Task: estimate the r2SCAN+rVV10 result for a (11-20)-oriented surface of In4PAsSb2 [P3m1] (8.8 Å film).
Answer: calculated band gap 1.28 eV

Q: What does DFT-PBEsol give for V7Pt [I4/mmm]?
A: The density of states within about 0.4 eV of the Fermi level is 0.890 states/eV per atom.

Q: What does optPBE-vdW give for the Se(Ge)[0] defect in stannite Cu2MnGeSe4 (32-atom cell, from the pure elements) (remark: doubtful: it includes the strain energy of another functional's geometry)?
A: The formation energy is 1.88 eV.

Task: estimate the OFR2 result for ZrTa4Nb3N8 [P3m1].
Answer: formation energy -1.40 eV per atom

Q: What does DFT-HSE06 give for the Sn(Sb) defect in Ga2Al2P3Sb [Amm2] (1 in 4)?
A: The calculated gap between filled and empty levels is 0.000 eV.

Task: estimate the DFT-PBEsol result for the Ge(Sb) defect in SrMn2Sb2 [P-3m1] (1 in 12).
Answer: substitution energy 0.44 eV

Task: estimate the DFT-PBEsol result for the (11-20) surface of Ti4CuGaN2 [P-6m2] (7.4 Å film).
Answer: surface energy 2.24 J/m²

Task: estimate the DFT-r2SCAN result for Co2AgAl [P-6m2].
Answer: lattice constant a 2.708 Å, lattice constant c 8.404 Å, density 7.864 g/cm³, mean distance to the nearest neighbour 2.553 Å and shortest distance between two atoms 2.501 Å

Q: What does DFT (LDA) give for Cr2Rh3Pt4 [C2/m] (remark: not the ground state)?
A: The density of states within about 0.2 eV of the Fermi level is 1.274 states/eV per atom, the spin polarisation near the Fermi level is 23.98 % and the largest spin moment on one atom is 2.189 μB.

Q: What does r2SCAN+SOC give for Zr4NbGa3 [I4/mcm]?
A: The volume is 19.2 Å³ per atom.

Q: What does r2SCAN+SOC give for a (11-20)-oriented surface of HfTe [P-6m2] (7.4 Å film)?
A: The electron affinity is 3.60 eV.

Q: What does DFT-r2SCAN give for a neutral Cl vacancy (site 2 of 3) in TlZnCl3 [Cc] (30-atom cell, from the pure elements)?
A: The formation energy is 3.60 eV.

Q: What does DFT-HSE06 give for Zr2Ru3In [P4/mmm]?
A: The density of states within about 0.4 eV of the Fermi level is 0.297 states/eV per atom.

Task: estimate the HISS result for the S(Te) defect (site 2 of 5) in SnGe7Se3Te5 [Pm] (1 in 10).
Answer: calculated widest gap near the Fermi level 0.528 eV and calculated gap between filled and empty levels 0.528 eV

Q: What does BEEF-vdW give for the Zn(Pd) defect in Pd4NiAlP [P4/mmm] (1 in 16) (remark: doubtful: it includes the strain energy of another functional's geometry)?
A: The substitution energy is 0.86 eV.

Q: What does DFT-HSE06 give for Sn substituting for Ga (site 3 of 3) in Y4ZnGa3 [Pmm2] (1 in 12)?
A: The density of states within about 0.4 eV of the Fermi level is 0.632 states/eV per atom.

Task: estimate the DFT-r2SCAN result for the Te(Ta) defect in nickel tantalate (NiTa2O6) [P4_2/mnm] (1 in 8) (remark: doubtful).
Answer: substitution energy 8.15 eV

Task: estimate the DFT-r2SCAN result for MgCdZn2O4 [I-4m2].
Answer: electron effective mass 0.23 electron masses

Task: estimate the rev-vdW-DF2 result for a (1 1 0)-oriented surface of B2 ScPt (13.8 Å film).
Answer: density of states within about 0.2 eV of the Fermi level 0.630 states/eV per atom

Task: estimate the DFT-r2SCAN result for the V(Ga)[0] defect in TaRh2Ga [P4/mmm] (32-atom cell).
Answer: density of states within about 0.4 eV of the Fermi level 0.544 states/eV per atom

Task: estimate the optPBE-vdW result for a (0 1 0)-oriented surface of V3C [Cmcm] (12.6 Å film).
Answer: work function 4.44 eV

Q: What does vdW-DF-C09 give for a (11-20)-oriented surface of Cd4ZnO5 [R3m] (3.5 Å film)?
A: The ionization energy is 5.14 eV.

Q: What does r2SCAN+rVV10 give for Co3Ga3Ge [R-3m]?
A: The density of states within about 0.4 eV of the Fermi level is 0.396 states/eV per atom, the spin polarisation near the Fermi level is 11.92 % and the largest spin moment on one atom is 0.594 μB.

Task: estimate the r2SCAN+rVV10 result for B4P3N [Imm2].
Answer: volume 14.6 Å³ per atom

Task: estimate the DFT-HSE06 result for a neutral V vacancy (site 1 of 2) in MgV2HfO6 [R3] (40-atom cell).
Answer: calculated widest gap near the Fermi level 2.258 eV, calculated gap between filled and empty levels 2.258 eV, net spin moment of the cell 11 μB and largest spin moment on one atom 1.637 μB

Q: What does DFT-r2SCAN give for a (11-20)-oriented surface of Ta2W3Mo4 [P-3m1] (4.5 Å film)?
A: The mean distance to the nearest neighbour is 2.581 Å, the distance between the film's outermost nuclei is 2.288 Å and the shortest distance between two atoms is 2.541 Å.

Q: What does DFT (LDA) give for the I(Te) defect in HgZnSTe [P6_3mc] (1 in 8) (remark: doubtful: it includes the strain energy of another functional's geometry)?
A: The substitution energy is -0.14 eV.

Q: What does r2SCAN+D3(BJ)-ATM give for Cd2ZnSSe2 [P3m1]?
A: The calculated widest gap near the Fermi level is 1.131 eV and the calculated gap between filled and empty levels is 1.131 eV.

Q: What does DFT-r2SCAN give for LaRu2GeP [I4mm]?
A: The density of states within about 0.4 eV of the Fermi level is 0.394 states/eV per atom.

Task: estimate the DFT (LDA) result for a neutral In vacancy (site 1 of 4) in In4Ga2P3Sb3 [P1] (36-atom cell, from the pure elements) (remark: doubtful: it includes the strain energy of another functional's geometry).
Answer: formation energy 2.53 eV

Task: estimate the DFT-r2SCAN result for Pb2AsI [R3m].
Answer: lattice constant a 4.376 Å and lattice constant c 24.54 Å

Q: What does PET-OMat-S (machine-learned potential) give for PdPtGe2S8 [C2/m] (remark: doubtful: it includes the strain energy of another functional's geometry)?
A: The energy of mixing from PdGeS4 and PtGeS4 in the P2/m structure is -0.814 meV/atom.